Simulation summary

In2O7Si2 [P21/c]; r²SCAN; mean distance from the In site to its 6 nearest neighbours 2.179 Å
Cu2InTe4Y [P2/m]; r²SCAN; mean distance from the In site to its 6 nearest neighbours 3.015 Å
NaLa2InTe4 [P2/m]; HSE06; mean distance from the In site to its 6 nearest neighbours 3.403 Å
Ge2InO7Sc [C2]; HSE06; mean distance from the In site to its 6 nearest neighbours 2.190 Å
F6InTa [Fm-3m]; r²SCAN (remark: doubtful: two programs disagree under PBEsol); mean distance from the In site to its 6 nearest neighbours 2.777 Å
InAlO3 [P21/m]; HSE06; mean distance from the In site to its 6 nearest neighbours 2.181 Å
BiInS2 [P2/c]; r²SCAN; mean distance from the In site to its 6 nearest neighbours 2.610 Å
GaIn5N6 [P2/m]; HSE06; mean distance from the In site to its 6 nearest neighbours 2.304 Å
GaIn4N5 [C2/m]; HSE06; mean distance from the In site to its 6 nearest neighbours 2.303 Å